Computed values

In₂Hf₈C₃N₃ [P3̄m1]; r2SCAN; plasma frequency: 2.80 eV; rms electron group velocity at EF: 4.60 ×10⁵ m/s; electrical resistivity times electron MFP: 29.8 ×10⁻¹⁶ Ω m²; min. plasma freq.: 1.94 eV; ωp,max: 3.14 eV; ρλ along the most favorable axis: 24.1 ×10⁻¹⁶ Ω m²
Mn2Cu3Ge [P63/mmc]; r2SCAN; plasma frequency: 3.09 eV; rms electron group velocity at EF: 3.72 ×10⁵ m/s; electrical resistivity times electron MFP: 20.9 ×10⁻¹⁶ Ω m²; min. plasma freq.: 2.99 eV; ωp,max: 3.28 eV; ρλ along the most favorable axis: 18.2 ×10⁻¹⁶ Ω m²
Li2TaO3 [Immm]; r2SCAN; plasma frequency: 4.05 eV; rms electron group velocity at EF: 5.54 ×10⁵ m/s; electrical resistivity times electron MFP: 17.9 ×10⁻¹⁶ Ω m²; min. plasma freq.: 0.85 eV; ωp,max: 5.99 eV; ρλ along the most favorable axis: 9.41 ×10⁻¹⁶ Ω m²
InZr₃C₂ MAX phase; r2SCAN; plasma frequency: 3.56 eV; rms electron group velocity at EF: 5.67 ×10⁵ m/s; electrical resistivity times electron MFP: 22.8 ×10⁻¹⁶ Ω m²; min. plasma freq.: 1.89 eV; ωp,max: 4.14 eV; ρλ along the most favorable axis: 17.1 ×10⁻¹⁶ Ω m²
Y₄As₃Se [I4/mmm]; r2SCAN; plasma frequency: 3.81 eV; rms electron group velocity at EF: 8.11 ×10⁵ m/s; electrical resistivity times electron MFP: 27.6 ×10⁻¹⁶ Ω m²; min. plasma freq.: 3.67 eV; ωp,max: 3.88 eV; ρλ along the most favorable axis: 26.4 ×10⁻¹⁶ Ω m²
GeMoTe6 [C2/m]; r2SCAN+rVV10; plasma frequency: 2.30 eV; rms electron group velocity at EF: 3.79 ×10⁵ m/s; electrical resistivity times electron MFP: 39.0 ×10⁻¹⁶ Ω m²; min. plasma freq.: 1.17 eV; ωp,max: 2.79 eV; ρλ along the most favorable axis: 28.5 ×10⁻¹⁶ Ω m²
calcium ruthenium nitride CaRuN₃ [P2/m]; r2SCAN; plasma frequency: 2.61 eV; rms electron group velocity at EF: 2.86 ×10⁵ m/s; electrical resistivity times electron MFP: 23.1 ×10⁻¹⁶ Ω m²; min. plasma freq.: 1.98 eV; ωp,max: 3.30 eV; ρλ along the most favorable axis: 15.3 ×10⁻¹⁶ Ω m²
Cu₂GeTe₃ [Fdd2]; r2SCAN+rVV10; plasma frequency: 0.79 eV; rms electron group velocity at EF: 2.82 ×10⁵ m/s; electrical resistivity times electron MFP: 233 ×10⁻¹⁶ Ω m²; min. plasma freq.: 0.55 eV; ωp,max: 1.00 eV; ρλ along the most favorable axis: 155 ×10⁻¹⁶ Ω m²
Mg-Al compound Mg₃Al₄ [R3̄m]; r2SCAN; plasma frequency: 7.56 eV; rms electron group velocity at EF: 11.5 ×10⁵ m/s; electrical resistivity times electron MFP: 10.3 ×10⁻¹⁶ Ω m²; min. plasma freq.: 6.75 eV; ωp,max: 7.93 eV; ρλ along the most favorable axis: 9.53 ×10⁻¹⁶ Ω m²
Fe-Pt-Cu compound FePt₈Cu₂ [C2/m]; r2SCAN; plasma frequency: 2.48 eV; rms electron group velocity at EF: 2.09 ×10⁵ m/s; electrical resistivity times electron MFP: 19.2 ×10⁻¹⁶ Ω m²; min. plasma freq.: 2.44 eV; ωp,max: 2.53 eV; ρλ along the most favorable axis: 17.0 ×10⁻¹⁶ Ω m²
Ti-Nb-Pd compound TiNbPd₄ [Pmmm]; r2SCAN; plasma frequency: 4.70 eV; rms electron group velocity at EF: 4.39 ×10⁵ m/s; electrical resistivity times electron MFP: 10.5 ×10⁻¹⁶ Ω m²; min. plasma freq.: 3.25 eV; ωp,max: 5.29 eV; ρλ along the most favorable axis: 8.18 ×10⁻¹⁶ Ω m²
CrSm₈Te₁₃Cl [Cmc2₁]; r2SCAN+rVV10; plasma frequency: 0.42 eV; rms electron group velocity at EF: 2.06 ×10⁵ m/s; electrical resistivity times electron MFP: 680 ×10⁻¹⁶ Ω m²; min. plasma freq.: 0.37 eV; ωp,max: 0.50 eV; ρλ along the most favorable axis: 584 ×10⁻¹⁶ Ω m²
Ag₂CaSbS₄ [I4̄m2]; r2SCAN; plasma frequency: 3.33 eV; rms electron group velocity at EF: 5.10 ×10⁵ m/s; electrical resistivity times electron MFP: 23.4 ×10⁻¹⁶ Ω m²; min. plasma freq.: 1.81 eV; ωp,max: 3.88 eV; ρλ along the most favorable axis: 17.7 ×10⁻¹⁶ Ω m²
La8IrGa2 [C2/m]; r2SCAN; plasma frequency: 2.17 eV; rms electron group velocity at EF: 2.54 ×10⁵ m/s; electrical resistivity times electron MFP: 28.5 ×10⁻¹⁶ Ω m²; min. plasma freq.: 2.03 eV; ωp,max: 2.25 eV; ρλ along the most favorable axis: 26.0 ×10⁻¹⁶ Ω m²
Y-Ni-Zn-Ga compound YNi₄ZnGa₂ [R3̄m]; r2SCAN; plasma frequency: 4.79 eV; rms electron group velocity at EF: 4.76 ×10⁵ m/s; electrical resistivity times electron MFP: 11.3 ×10⁻¹⁶ Ω m²; min. plasma freq.: 3.71 eV; ωp,max: 5.24 eV; ρλ along the most favorable axis: 9.15 ×10⁻¹⁶ Ω m²
tantalum carbide Ta₂C [Pnnm]; r2SCAN; plasma frequency: 3.35 eV; rms electron group velocity at EF: 5.14 ×10⁵ m/s; electrical resistivity times electron MFP: 23.9 ×10⁻¹⁶ Ω m²; min. plasma freq.: 3.16 eV; ωp,max: 3.47 eV; ρλ along the most favorable axis: 22.1 ×10⁻¹⁶ Ω m²
sodium copper tin sulfide Na₂Cu₂SnS₄ [C2/m]; r2SCAN; plasma frequency: 0.43 eV; rms electron group velocity at EF: 2.27 ×10⁵ m/s; electrical resistivity times electron MFP: 805 ×10⁻¹⁶ Ω m²; min. plasma freq.: 0.31 eV; ωp,max: 0.48 eV; ρλ along the most favorable axis: 498 ×10⁻¹⁶ Ω m²
Mg-Ag-Au compound Mg₅Ag₆Au [Immm]; r2SCAN; plasma frequency: 7.06 eV; rms electron group velocity at EF: 11.4 ×10⁵ m/s; electrical resistivity times electron MFP: 11.8 ×10⁻¹⁶ Ω m²; min. plasma freq.: 6.70 eV; ωp,max: 7.56 eV; ρλ along the most favorable axis: 10.4 ×10⁻¹⁶ Ω m²
Sr-Pd-Cu compound Sr₂PdCu [P2₁/m]; r2SCAN; plasma frequency: 3.77 eV; rms electron group velocity at EF: 5.78 ×10⁵ m/s; electrical resistivity times electron MFP: 22.0 ×10⁻¹⁶ Ω m²; min. plasma freq.: 2.90 eV; ωp,max: 4.65 eV; ρλ along the most favorable axis: 15.2 ×10⁻¹⁶ Ω m²
V-Ni-Rh compound V₃Ni₂Rh₃ [Pmmm]; r2SCAN; plasma frequency: 3.63 eV; rms electron group velocity at EF: 3.01 ×10⁵ m/s; electrical resistivity times electron MFP: 12.4 ×10⁻¹⁶ Ω m²; min. plasma freq.: 2.70 eV; ωp,max: 4.25 eV; ρλ along the most favorable axis: 9.19 ×10⁻¹⁶ Ω m²
B₆C [R3̄m]; r2SCAN; plasma frequency: 1.37 eV; rms electron group velocity at EF: 2.46 ×10⁵ m/s; electrical resistivity times electron MFP: 75.8 ×10⁻¹⁶ Ω m²; min. plasma freq.: 1.24 eV; ωp,max: 1.44 eV; ρλ along the most favorable axis: 75.1 ×10⁻¹⁶ Ω m²
molybdenum nitride Mo₂N [Pbcn]; r2SCAN; plasma frequency: 3.44 eV; rms electron group velocity at EF: 3.00 ×10⁵ m/s; electrical resistivity times electron MFP: 14.0 ×10⁻¹⁶ Ω m²; min. plasma freq.: 2.99 eV; ωp,max: 3.66 eV; ρλ along the most favorable axis: 12.2 ×10⁻¹⁶ Ω m²
Mg-Ga-Al compound Mg₆Ga₈Al [R3̄]; r2SCAN; plasma frequency: 5.96 eV; rms electron group velocity at EF: 8.49 ×10⁵ m/s; electrical resistivity times electron MFP: 12.5 ×10⁻¹⁶ Ω m²; min. plasma freq.: 5.84 eV; ωp,max: 6.01 eV; ρλ along the most favorable axis: 12.3 ×10⁻¹⁶ Ω m²
SrMgAu5 [I-4m2]; r2SCAN; plasma frequency: 4.80 eV; rms electron group velocity at EF: 7.39 ×10⁵ m/s; electrical resistivity times electron MFP: 16.7 ×10⁻¹⁶ Ω m²; min. plasma freq.: 4.42 eV; ωp,max: 4.99 eV; ρλ along the most favorable axis: 16.2 ×10⁻¹⁶ Ω m²
potassium antimonide K₃Sb₂ [C2/c]; r2SCAN+rVV10; plasma frequency: 1.50 eV; rms electron group velocity at EF: 2.08 ×10⁵ m/s; electrical resistivity times electron MFP: 48.6 ×10⁻¹⁶ Ω m²; min. plasma freq.: 1.29 eV; ωp,max: 1.71 eV; ρλ along the most favorable axis: 39.5 ×10⁻¹⁶ Ω m²
Ta-Pd-Al compound TaPd₈Al₂ [Immm]; r2SCAN; plasma frequency: 3.91 eV; rms electron group velocity at EF: 5.35 ×10⁵ m/s; electrical resistivity times electron MFP: 18.8 ×10⁻¹⁶ Ω m²; min. plasma freq.: 3.07 eV; ωp,max: 4.58 eV; ρλ along the most favorable axis: 14.2 ×10⁻¹⁶ Ω m²
hafnium nickel silicide HfNiSi [Pnma]; r2SCAN; plasma frequency: 1.11 eV; rms electron group velocity at EF: 2.58 ×10⁵ m/s; electrical resistivity times electron MFP: 116 ×10⁻¹⁶ Ω m²; min. plasma freq.: 1.02 eV; ωp,max: 1.22 eV; ρλ along the most favorable axis: 96.1 ×10⁻¹⁶ Ω m²
Zr2Rh4Pd2B [I4/mmm]; r2SCAN; plasma frequency: 3.12 eV; rms electron group velocity at EF: 3.21 ×10⁵ m/s; electrical resistivity times electron MFP: 19.4 ×10⁻¹⁶ Ω m²; min. plasma freq.: 2.89 eV; ωp,max: 3.23 eV; ρλ along the most favorable axis: 17.1 ×10⁻¹⁶ Ω m²
Sr-Mg-Au compound Sr₂MgAu₂ [P4/mbm]; r2SCAN; plasma frequency: 4.30 eV; rms electron group velocity at EF: 6.16 ×10⁵ m/s; electrical resistivity times electron MFP: 17.7 ×10⁻¹⁶ Ω m²; min. plasma freq.: 3.64 eV; ωp,max: 4.59 eV; ρλ along the most favorable axis: 16.1 ×10⁻¹⁶ Ω m²
strontium ruthenium germanide SrRuGe₃ [I4mm]; r2SCAN; plasma frequency: 3.93 eV; rms electron group velocity at EF: 4.77 ×10⁵ m/s; electrical resistivity times electron MFP: 16.4 ×10⁻¹⁶ Ω m²; min. plasma freq.: 3.71 eV; ωp,max: 4.04 eV; ρλ along the most favorable axis: 15.4 ×10⁻¹⁶ Ω m²
LaMgAg [P-62m]; r2SCAN; plasma frequency: 3.11 eV; rms electron group velocity at EF: 3.01 ×10⁵ m/s; electrical resistivity times electron MFP: 16.9 ×10⁻¹⁶ Ω m²; min. plasma freq.: 2.66 eV; ωp,max: 3.86 eV; ρλ along the most favorable axis: 11.7 ×10⁻¹⁶ Ω m²
MgPd5P2 [Immm]; r2SCAN; plasma frequency: 4.24 eV; rms electron group velocity at EF: 5.41 ×10⁵ m/s; electrical resistivity times electron MFP: 15.6 ×10⁻¹⁶ Ω m²; min. plasma freq.: 3.82 eV; ωp,max: 4.64 eV; ρλ along the most favorable axis: 13.7 ×10⁻¹⁶ Ω m²